Computed values

AlH2 adsorbed on Al-terminated γ-TiAl(110) was studied in RPBE//rev-vdW-DF2 (remark: the same calculation in rev-vdW-DF2 missed its lab check; some starts fell apart, so it may be short-lived), where its formation energy with respect to solid Al and gas-phase H2 equals -0.31 eV.